Simulation summary

Sr2GeMnO6 in #164; PBE0 (remark: not the ground state); total magnetic moment per atom 0.3 μB per atom